With r2SCAN meta-GGA, we obtain for SrNiH3 (space group #221) a minimum plasma energy over polarizations of 4.89 eV, a principal plasma energy ratio ħω_p,mid/ħω_p,max of 1, an α_sol (flat surface) of 44 %, a T_vis (daylight, 200 nm thick film) of 6 %, a −ε1/ε2 at 555 nm of 0.00 and a reflectance (555 nm) of 14 %.

With r2SCAN meta-GGA, we obtain for AgTe2 (space group #164) (wavelength: 1240, thickness: 10) a minimum plasma energy over polarizations of 6.40 eV, a principal plasma energy ratio ħω_p,mid/ħω_p,max of 0.83, a reflectance (1240 nm) of 84 %, a −ε1/ε2 at 1240 nm of 1.04, a L* of 94 and a red–green coordinate a* of -1.

Calculations on MgZr2N3 (space group #62) with r2SCAN meta-GGA yield a minimum plasma energy over polarizations of 3.96 eV, a principal plasma energy ratio ħω_p,mid/ħω_p,max of 0.72, an α_sol (flat surface) of 49 %, a T_vis (daylight, 200 nm thick film) of 8 %, a −ε1/ε2 at 555 nm of 0.00 and a reflectance (555 nm) of 10 %.

Calculations on Mg2HfZr3N6 (space group #12) with r2SCAN meta-GGA yield a minimum plasma energy over polarizations of 4.75 eV, a principal plasma energy ratio ħω_p,mid/ħω_p,max of 0.99, an α_sol (flat surface) of 50 %, a T_vis (daylight, 200 nm thick film) of 10 %, a −ε1/ε2 at 555 nm of 0.00 and a reflectance (555 nm) of 8 %.